DFT results

With ωB97M-V/SMD//B3LYP-D4 with no outer waters, we obtain for the aqueous species Bi(C6H4O2)2⁻ (distorted seesaw, singlet, ligand bound by 4 phenolic O; ligand, in any protonation state: catecholate) a lowest Wiberg bond order from Bi to the ligand's phenolic O of 0.44 and a highest Wiberg bond order from Bi to the ligand's phenolic O of 0.54. With LAK on r2SCAN geometries, we obtain for an O atom (bonded to 1 In, 1 Ga and 1 Zn; 3.88 Å from the defect) at an O vacancy (charge +2; the missing O was bonded to 3 In; nearest metals In at 2.5 Å, In at 2.6 Å, In at 3.0 Å, Zn at 3.2 Å and Zn at 3.4 Å) in amorphous oxide with a metal composition of In:Ga:Zn = 3:1:2 (remark: such values missed their lab check; a learned potential made the glass) an oxygen-17 quadrupolar coupling C_Q of 3.38 MHz. With rev-vdW-DF2, we obtain for the band of the antisymmetric N-H stretch of hydrogen-bonded NH2 bonded to Ru and Si (one mode per cell) at the reacting site after the step Ru(chd)(CO)3 → Ru(chd)(CO)2* + CO (chd = 1,3-cyclohexadiene) on β-Si3N4(0001) with 6.0 NH2 and 6.0 NH per nm² (1.5 nm² cell) (remark: the product may have lower forms) an average length of the stretching bonds of 1.029 angstrom. Calculations on N2 adsorbed on the hydroxylated monoclinic HfO2 (001) surface (7.6 bridging OH/nm²) (undissociated, 0.95 molecules/nm²) with r2SCAN+rVV10 yield a minimum N-Hf distance between adsorbate N and surface Hf of 2.73 angstrom and a largest N-N bond length change, adsorbed minus free molecule of 0.000 angstrom. Calculations on the aqueous species Co(C6H4O7)(H2O)3⁻ (octahedral, singlet, ligand bound by 1 alcohol O and 2 carboxyl O; ligand, in any protonation state: citrate) with B3LYP-D4/C-PCM with no outer waters yield a Co–O bond length to the ligand's alcohol group of 1.813 angstrom, a min. Co–O bond length (ligand carboxyl O) of 1.864 angstrom, a length of the longest cobalt–carboxyl oxygen bond of 1.892 angstrom, a shortest Co–O_w bond distance of 1.970 angstrom and a maximum Co–O distance to coordinated water of 2.002 angstrom. Calculations on an ordered monolayer of the thiol C7H8S (R-SH → RS* + ½ H2, R = benzyl) on bare Rh(111) substrate (1-molecule cell, 3.22 molecules/nm²) with optB88-vdW on rev-vdW-DF2 geometries (remark: not checked against measurements) yield a per-molecule reaction energy ΔE_r (from the uncoated surface and gaseous reactant, ΔE_r < 0 favorable) of -2.51 eV. With r2SCAN+rVV10, we obtain for the band of the C-C stretch of CH3 bonded to C (mixed with the wag of SiH2 bonded to N and O; the lower in wavenumber of 2 such; 2 modes per cell) at the reacting site before the step O-H* + O-SiH2(NEt2)* → (O)2SiH2* + HNEt2 (earlier: SiH2(NEt2)2 binds at O-H and loses NEt2 as HNEt2) on amorphous InGaZnO4 slab bearing 6.9 OH per square nanometer of surface (1.2 nm² surface cell) (remark: one small patch, and a learned potential made the glass) an average length of the stretching bonds of 1.521 angstrom, a Cartesian interatomic force constant along the bond of 18.3 eV/Å² and a participation of the named motion in the band of 25 %. Calculations on solid Fe(C8H7)(C5H5) (C8H7 has SMILES CC#Cc1ccc[cH-]1) (molecular solid, P-1, 4 f.u. per primitive cell) with r2SCAN+rVV10//rev-vdW-DF2 (remark: the same calculation in rev-vdW-DF2 missed its lab check on differences between like compounds) yield a vibrationless sublimation energy Δ_subE at 0 K of 105.5 kJ/mol and a ΔH_sub(298 K) of 99.6 kJ/mol.